Calculated properties

## wurtzite Zn0.67Mg0.33O(0001) film sandwiched between N-terminated VN(111) electrodes under short-circuit conditions, 8 cation monolayers, zigzag-chain minority-cation order, rs-VN epitaxially strained to the film, abrupt interfaces, single-domain state, values for the interface that P points toward
r²SCAN+rVV10 results
remark: not checked against measurements; an electrode reconstructed
density of atomic contacts across the interface between film-side Zn and electrode-side N: 7.3 per nm²
closest Zn(film)···N(electrode) contact: 2.04 Å
average length of interfacial contacts between Zn atoms of the film and N atoms of the electrode: 2.14 Å
density of atomic contacts across the interface between film-side Mg and electrode-side N: 7.3 per nm²
closest Mg(film)···N(electrode) contact: 2.25 Å
average length of interfacial contacts between Mg atoms of the film and N atoms of the electrode: 2.28 Å